Calculations on GeSi5 (I-4m2) (-0.5% biaxial strain in the (110) plane) with r2SCANh yield a calculated bandgap of 1.13 eV.